With r²SCAN+rVV10, we obtain for the etch step (*Si)SiCl3 + HCl(g) → *SiH + SiCl4(g) (HCl breaking the last Si-Si back bond; once the site has reacted with 2 HCl) on Si(100)-(2×1) slab fully Cl-capped at the dimers, one Cl per dimer atom (periodic surface cell, 1.18 nm² in area) (remark: includes the strain of a crowded layer) a zero-point energy contribution to the adsorption energy prior to reaction of 0.02 eV.